In2ZrBr6 (space group Fm-3m)
functional: HSE06 hybrid DFT
theoretical Eg^dir: 3.54 eV